First-principles data

HSE06 on r2SCAN+rVV10 geometries gives rock salt-type AlN:Mg,Ge (8.33% Mg, 8.33% Ge, relative to all cations) (fully relaxed, single Al₄₀Mg₄Ge₄N₄₈ SQS) (remark: this method missed its lab check) a calculated band gap (counting any defect levels) of 4.21 eV.